Simulation summary

Rb4In2O3 (space group C2/m) was studied in optB86b-vdW, where its net magnetization equals 0.00 μ_B/atom.

BaIr₂Al₂ intermetallic (space group P4/nmm) was studied in DFT-PBE, where its net magnetization equals 0.00 μ_B/atom.

Within DFT-r2SCAN, NdNiSn₂ intermetallic (space group Cmmm) (remark: 4f moments left out) is found to have a net magnetization of 0.00 μ_B/atom.

Within DFT-r2SCAN, CuSiBSe₄ (space group I4̄) is found to have a net magnetization of 0.00 μ_B/atom.

HfRhAu2 (space group Pmmn) was studied in DFT-r2SCAN, where its net magnetization equals 0.00 μ_B/atom.

Within DFT-r2SCAN, magnesium titanium iridium antimonide (MgTiIr₂Sb₂) (space group P4̄m2) is found to have a net magnetization of 0.00 μ_B/atom.

Within DFT-r2SCAN, calcium silicide (Ca₃Si₄) (space group Imma) is found to have a net magnetization of 0.00 μ_B/atom.

half-Heusler BiNiY was studied in r2SCAN+rVV10, where its net magnetization equals 0.00 μ_B/atom.

PbSbF₉ (space group C2/c) was studied in optB86b-vdW, where its net magnetization equals 0.00 μ_B/atom.

LiZn2GaO4 (space group Pmn21) was studied in DFT-r2SCAN, where its net magnetization equals 0.00 μ_B/atom.

Within DFT-r2SCAN, osmium aluminum silicide (Os₄AlSi₃) (space group I4/mmm) is found to have a net magnetization of 0.00 μ_B/atom.

LaRhGe (space group Pnma) was studied in DFT-PBEsol, where its net magnetization equals 0.00 μ_B/atom.